* In adatom on a free-standing 1T-PtS2 monolayer containing a single top-layer S vacancy, adsorbed state for incidence from below: r2SCAN+rVV10 (remark: this method missed its lab check) vertical displacement from the sheet midplane, upward positive -3.22 Å